{"formula": "Be2SrNa2F8", "sg": "R-3m", "xc": "DFT-r2SCAN", "mean atoms-in-molecules (AIM) basin volume for Na [Å^3]": 8.5, "mean atoms-in-molecules (AIM) basin volume for Sr [Å^3]": 16.0, "mean atoms-in-molecules (AIM) basin volume for Be [Å^3]": 1.3, "mean atoms-in-molecules (AIM) basin volume for F [Å^3]": 14.1}
{"formula": "Sn5Rh3La2", "sg": "Ibam", "xc": "DFT-r2SCAN", "compression modulus [GPa]": 103}
{"formula": "ordered Hf0.5Ti0.5SiO4", "sg": "I-4m2", "xc": "DFT-r2SCAN", "linear pressure coefficient of Eg [meV/GPa]": 23.2, "theoretical dE_g/d ln V [eV]": -5.44, "theoretical volume deformation potential of the minimum direct band gap [eV]": -5.90, "bulk modulus [GPa]": 234}
{"formula": "cerussite (PbCO3)", "sg": "Pnma", "xc": "DFT-r2SCAN", "m*h,∥c [m0]": 1.2, "hole mass along the b-axis [m0]": 1.7, "effective mass of holes in the a direction [m0]": 4.7}
{"formula": "Rh2Y6C", "sg": "P21/c", "xc": "DFT-r2SCAN", "C11 [GPa]": 112, "C12 [GPa]": 50.9, "C13 [GPa]": 44.5, "C22 [GPa]": 101, "C23 [GPa]": 50.9, "C33 [GPa]": 83.4}
{"formula": "NaIn5Se8", "sg": "P-42m", "xc": "r2SCAN+rVV10", "E_form [eV per atom]": -0.74}
{"formula": "La2RaH8", "sg": "Immm", "xc": "DFT-r2SCAN", "principal EFG component Vzz at the Ra site [×10²¹ V/m²]": -14.0, "asymmetry parameter η of the Ra EFG tensor": 0.75, "principal EFG component Vzz at the La site [×10²¹ V/m²]": -6.18, "asymmetry parameter η of the La EFG tensor": 0.26, "magnitude of CQ(La) [MHz]": 30.8, "position of the highest-frequency peak in the lanthanum NQR spectrum [MHz]": 6.55}
{"formula": "Bi2W3O16Te2", "sg": "C2/c", "xc": "r2SCAN+SOC", "valence-band spin splitting [meV]": 0.00, "spin-splitting parameter α of the valence band [eV Å]": 0.00, "spin splitting ΔCB [meV]": 0.00, "spin-splitting parameter α of the conduction band [eV Å]": 0.00}
{"formula": "Nb10Ge7", "sg": "P-31m", "xc": "DFT-r2SCAN", "worst-axis ρ0λ [×10⁻¹⁶ Ω m²]": 23.4}
{"formula": "Cs2BiWO8P", "sg": "Ibca", "xc": "r2SCAN shifted to the HSE06 gap", "refractive index at 589 nm for light polarized along a": 1.83, "refractive index for 589 nm light polarised parallel to the b-axis": 1.86, "index of refraction along c at a wavelength of 589 nm": 1.82}
{"formula": "AlFe2Ge", "sg": "P4/mmm", "xc": "DFT-r2SCAN", "bandwidth of hyperbolic dispersion [eV]": 0.00, "average interband ε₂ between 800 and 2500 nm": 23}
{"formula": "V4Ru3Ir", "sg": "Pmmm", "xc": "DFT-r2SCAN", "electronic density of states at the Fermi level N(EF) [per eV per atom]": 1.08}
{"formula": "ZrNi2Ga2", "sg": "P4/nmm", "xc": "DFT-r2SCAN", "principal EFG component Vzz at the Zr site [×10²¹ V/m²]": 5.88, "asymmetry parameter η of the Zr EFG tensor": 0.00, "magnitude of CQ(Zr) [MHz]": 25.0, "position of the highest-frequency peak in the zirconium NQR spectrum [MHz]": 7.51}
{"formula": "TaMo3Se2S6", "sg": "Pmm2", "xc": "r2SCAN+rVV10", "Ta-5d N(EF) per eV per Ta atom": 0.74, "Mo-4d N(EF) per eV per Mo atom": 0.35, "Se-4p N(EF) per eV per Se atom": 0.035, "S-3p N(EF) per eV per S atom": 0.10}
{"formula": "YS2", "sg": "Pnma", "xc": "DFT-r2SCAN", "principal EFG component Vzz at the Y site [×10²¹ V/m²]": -3.82, "asymmetry parameter η of the Y EFG tensor": 0.95}
{"formula": "Ni2Rh", "sg": "Cmcm", "xc": "DFT-r2SCAN", "mean atoms-in-molecules (AIM) basin volume for Ni [Å^3]": 10.6, "mean atoms-in-molecules (AIM) basin volume for Rh [Å^3]": 14.4}
{"formula": "Re2Mo3C", "sg": "P4132", "xc": "DFT-r2SCAN", "principal EFG component Vzz at the Mo site [×10²¹ V/m²]": 9.48, "asymmetry parameter η of the Mo EFG tensor": 0.27, "magnitude of CQ(Mo) [MHz]": 5.05, "position of the highest-frequency peak in the molybdenum NQR spectrum [MHz]": 1.49, "principal EFG component Vzz at the Re site [×10²¹ V/m²]": 7.87, "asymmetry parameter η of the Re EFG tensor": 0.00}
{"formula": "AgPt3Y4", "sg": "Pm", "xc": "DFT-r2SCAN", "optical dielectric constant (real part, 633 nm)": -1.4, "imaginary part of the dielectric function at 633 nm": 12}
{"formula": "In7AgSr2", "sg": "P-4m2", "xc": "DFT-r2SCAN", "volume-normalised absorption cross-section of a small spherical particle in water over 400–700 nm [μm²/μm³]": 12, "volume-normalised absorption cross-section of a small spherical particle in water over 700–1350 nm [μm²/μm³]": 5.0}
{"formula": "Zn4AuCu", "sg": "C2/m", "xc": "DFT-r2SCAN", "perceptual lightness L*": 91, "a* (CIELAB colour)": -1, "colour coordinate b*": 11, "colour coordinate C* (CIELAB)": 11}
{"formula": "Ca2Pt4InGe3", "sg": "P-4m2", "xc": "DFT-r2SCAN", "electronic density of states N(EF) with SO coupling [per eV per atom]": 0.45}
{"formula": "Mo3V2Ti3", "sg": "Immm", "xc": "DFT-r2SCAN", "electronic density of states at the Fermi level N(EF) [per eV per atom]": 1.31}
{"formula": "RhZr2Si", "sg": "Amm2", "xc": "DFT-r2SCAN", "E_form [eV per atom]": -0.88}
{"formula": "Co4InSn6", "sg": "I-42m", "xc": "DFT-r2SCAN", "theoretical Eg [eV]": 0.00}